Simulation summary

## CsCl-type IrZr, (110) surface
r²SCAN results
E_vac − EF: 3.81 eV